PBEsol run on rhombohedral Zr₂Ti₂NbN₅ [R3m] finished: density of states within about 0.4 eV of the Fermi level = 0.389 states/eV per atom
PBEsol run on rhombohedral TiNiAl₅ [R3m], Zr_{Ti}, sublattice concentration 1/4 finished: density of states within about 0.4 eV of the Fermi level = 0.527 states/eV per atom
rev-vdW-DF2 run on monoclinic Ta₂PdSe₆ [C2/m], Nb_{Ta}, sublattice concentration 1/6 finished: density of states within about 0.4 eV of the Fermi level = 0.216 states/eV per atom
HSE06 run on monoclinic MoRuRhCo [Pm], Va_{Ru}⁰ (next to 2 Co, 4 Mo, 4 Rh and 2 Ru), 32 atoms/cell finished: density of states within about 0.4 eV of the Fermi level = 0.525 states/eV per atom
mBEEF run on tetragonal Fe₂Ni₁₀AsP [I4/mmm] finished: density of states within about 0.4 eV of the Fermi level = 0.505 states/eV per atom, spin polarisation near the Fermi level = -35.40 %, largest spin moment on one atom = 3.358 μB
r²SCAN-L run on tetragonal Zr₂PdAu₃ [P4mm], Li_{Pd}, sublattice concentration 1/4 finished: density of states within about 0.4 eV of the Fermi level = 0.477 states/eV per atom
r2SCAN run on D03 Fe₃Ga, Ge_{Ga}, sublattice concentration 1/8 finished: density of states within about 0.4 eV of the Fermi level = 0.752 states/eV per atom, spin polarisation near the Fermi level = -55.03 %, net spin moment of the cell = 60.64 μB, largest spin moment on one atom = 2.693 μB
MGGAC run on trigonal Pd₃Ni₃GeSi₂ [P31m], Sb_{Si}, sublattice concentration 1/6 finished: density of states within about 0.4 eV of the Fermi level = 0.238 states/eV per atom
PBEsol run on B2 PdAl [Pm-3m], Pt substituting for Al, 1 in 16 finished: density of states within about 0.4 eV of the Fermi level = 0.298 states/eV per atom
r2SCAN run on orthorhombic MnFe₃Pt₄Ni₈ [Pmm2], Au_{Pt} (site 2 of 4), Au doping level: 12.5% finished: density of states within about 0.4 eV of the Fermi level = 0.568 states/eV per atom, spin polarisation near the Fermi level = -51.80 %, net spin moment of the cell = 41.65 μB, largest spin moment on one atom = 3.788 μB
PBEsol run on V3RuNi3Si5 [R3m], Cr substituting for V (site 2 of 3), 1 in 9 finished: density of states within about 0.4 eV of the Fermi level = 0.654 states/eV per atom, spin polarisation near the Fermi level = 2.81 %, net spin moment of the cell = 2.495 μB, largest spin moment on one atom = 2.126 μB
r²SCAN+rVV10 run on Pd2Ag7 [P-62m], Li substituting for Ag (13-fold site), 1 in 21 finished: density of states within about 0.4 eV of the Fermi level = 0.279 states/eV per atom
AM05 run on tetragonal Mg₂ScTiRh₂Pt₂ [P4̄2m] finished: density of states within about 0.4 eV of the Fermi level = 0.564 states/eV per atom
PBEsol run on orthorhombic Sr₃Rh₈B₆ [Fmmm], Va_{Rh}⁰ (site 3 of 3), 34 atoms/cell finished: density of states within about 0.4 eV of the Fermi level = 0.272 states/eV per atom
r2SCAN run on Ag2Zn8Ga [C2/m] finished: density of states within about 0.4 eV of the Fermi level = 0.267 states/eV per atom
GAM run on W2Ag2CuAl3 [P4mm], Zr substituting for W (next to 4 Ag, 4 Al and 4 Cu), 1 in 8 finished: density of states within about 0.4 eV of the Fermi level = 0.633 states/eV per atom
TM run on rhombohedral MgSc₂Hf [R3̄m], Sc_{Hf}⁰, 36 atoms/cell finished: density of states within about 0.4 eV of the Fermi level = 1.212 states/eV per atom
r²SCAN+rVV10 run on TiFe3C [Pm-3m], W substituting for Ti, 1 in 8 finished: density of states within about 0.4 eV of the Fermi level = 0.560 states/eV per atom
LDA run on Li2NiO6I [R3], Pt substituting for Ni, 1 in 4 finished: density of states within about 0.4 eV of the Fermi level = 0.387 states/eV per atom, spin polarisation near the Fermi level = 8.14 %, net spin moment of the cell = 4.675 μB, largest spin moment on one atom = 1.084 μB
MS1 run on Ti₂AlC MAX phase [P6₃/mmc] finished: density of states within about 0.4 eV of the Fermi level = 0.366 states/eV per atom
LDA run on trigonal InAuCuBi [P3m1], In_{Bi}⁰, 36 atoms/cell finished: density of states within about 0.4 eV of the Fermi level = 0.375 states/eV per atom
HSE06 run on rhombohedral Sr₃Rh₂Cu [R3̄c], Rhᵢ⁰, 24 atoms/cell finished: density of states within about 0.4 eV of the Fermi level = 0.451 states/eV per atom
EV93 run on monoclinic Nb₂WMo₈ [C2/m] finished: density of states within about 0.4 eV of the Fermi level = 0.536 states/eV per atom
HSE06 run on tetragonal CrSnO₄ [I4̄m2], Cr_{Sn}⁰, 30 atoms/cell finished: density of states within about 0.4 eV of the Fermi level = 0.054 states/eV per atom, spin polarisation near the Fermi level = 100 %, net spin moment of the cell = 12 μB, largest spin moment on one atom = 1.990 μB